Calculated properties

Within LDA, Hg3ZnTe4 [P-4m2] (+1.2% biaxial strain parallel to (001)) (remark: without LO-TO splitting) is found to have a highest-frequency Γ mode without LO–TO splitting of 170 1/cm.
Within PBEsol, LiMgPtSn [F-43m] (remark: without LO-TO splitting) is found to have a highest-frequency Γ mode without LO–TO splitting of 346 1/cm.